At the rev-vdW-DF2 level, CH$_{3}$N(CH$_{2}$)CH$_{2}$* dissociating to CH$_{2}$N(CH$_{2}$)CH$_{2}$* + H* on Al/Cu-terminated η2-CuAl(001) (b < c < a) shows a breaking C-H bond distance at the TS of 1.75 Å, an imaginary frequency of the transition state (magnitude, rigid slab) of 466 cm^-1, a net Bader charge of the adsorbate at the transition state of -1.44 e and a zero-point energy contribution to the forward activation barrier of -0.16 eV.